First-principles data

Compound & Space group & Method & Calculated band-gap energy [eV] & observed \\
\hline
CuScCr$_{4}$S$_{8}$ & No. 216 & HSE06 & 2.07 & - \\
Mn2O(AsO4) & C2/c & HSE06 & 2.02 & - \\
Sc$_{2}$FePt & No. 225 & r²SCAN & 0.00 & - \\
NaMn$_{2}$PtAs & No. 129 & r²SCAN & 0.00 & - \\
GdScO$_{3}$ & No. 63 & r²SCAN & 2.68 & - \\
LaB3C3 & Pm-3n & HSE06 & 1.27 & - \\
MgAl3GeN5 & P21 & r²SCAN & 4.10 & - \\
PbWO3 & P1 & r2SCAN+U & 0.00 & - \\
RbNaO & No. 129 & HSE06 & 3.68 & - \\
FeSi$_{3}$ & No. 69 & r²SCAN & 0.00 & - \\
HfW$_{2}$O$_{6}$ & No. 60 & r²SCAN & 0.00 & - \\
BaIrTe3 & Cmcm & r²SCAN & 0.00 & - \\
CeMnO$_{3}$ perovskite & No. 62 & r2SCAN+U & 0.00 & - \\
Cu$_{20}$Zn$_{3}$Be$_{7}$O$_{40}$ & No. 156 & r²SCAN & 0.08 & - \\
AgScS$_{2}$ & No. 109 & HSE06 & 1.52 & - \\
1T-ZrS2 & P-3m1 & r²SCAN & 1.37 & band gap = 1.68 eV (1T) \\